First-principles data

With transition-state theory on optB88-vdW//r²SCAN+rVV10, we obtain for the reaction Mo(CO)6 → Mo(CO)5* + CO at a full inhibitor layer of hexafluoroacetylacetone (enol) (bound by Hhfac + OH* → C5HO2F6* + H2O; 2.7 per nm²), less one molecule per cell, on amorphous Al2O3 with 7.2 OH/nm² (1.11 nm² slab cell, gas phase at 10 Pa) (remark: not checked against measurements; an unconfirmed saddle; one patch of a glass that a learned potential made; the slab has a lower form; with estimated vibrations) a log10 of the rate constant of the reaction from the adsorbed state in s⁻¹ (250 °C) of -7.0.
Calculations on the reaction Ru(tmm)(CO)3 → Ru(tmm)(CO)2* + CO* (Ru(tmm)(CO)3 = tricarbonyl(trimethylenemethane)ruthenium) at a full inhibitor layer of butanal (bound by butanal → C4H7O* + ½ H2; 5.6 per nm²), less one molecule per cell, on clean TiN(100) surface (1.78 nm² slab cell, gas phase at 10 Pa) with transition-state theory on rev-vdW-DF2//r²SCAN+rVV10 (remark: not checked against measurements; with estimated vibrations) yield a log10 of the rate constant of the reaction from the adsorbed state in s⁻¹ (250 °C) of -13.1.